Compound, System, Theory, Remark, Result
OH⁻-induced splitting of the Si–N bond of the water-solvated silicon nitride cluster Si(NHSiH3)(NH2)2-NHSiH3, "3 added explicit waters, c(etchant) = 1 mol/L, along the associative path", ωB97M-V/SMD//B3LYP-D4, this method missed its lab check; ωB97M-V's Si-N barriers are far below those from measured etch rates, Gibbs free energy barrier at 25 °C (largest rise from the reactants or any preceding minimum) 58.8 kJ/mol; log10 of the pseudo-first-order Eyring rate constant per bond in s⁻¹ at 25 °C and 1 mol/L etchant 2.5; decimal logarithm of the second-order Eyring rate coefficient per bond in dm³ mol⁻¹ s⁻¹ at 25 °C and infinite dilution 2.5
Ru adatom on the CsCl-type RuSi(211) surface with mixed Ru/Si termination, without surface reconstruction, RPBE, the same calculation in r2SCAN missed its lab check on pure metals' adatoms; its lowest form is Ru on Si's site plus Si adatom; uses lower magnetic states in which it wasn't relaxed; this ideal face wouldn't be stable in equilibrium, "hopping barrier along [01-1] 1.65 eV; sum of formation and migration energies for diffusion along [01-1], stoichiometric composition at 300 °C 3.51 eV; saddle-point energy for migration along [01-1] relative to the path's lowest metastable state 1.57 eV"
"H-capped germanium (100)-(2×1) surface, one H on each atom of the dimers", "reaction Ge2H6 → GeH2(GeH3)* + H*, surface cell area 1.28 nm²", HSE06-D3(BJ)//r²SCAN+rVV10, not checked against measurements, "reaction energy to the adsorbed products, relative to the separated reactants -0.62 eV"
gas-phase dissociative electron attachment e⁻ + MoO(OMe)2 → MoO(OMe) + OCH3⁻, -, r²SCAN-D4//ωB97X-D3(BJ), not checked against measurements; a ground state's spin is unsure, 0 K thermochemical threshold energy 2.22 eV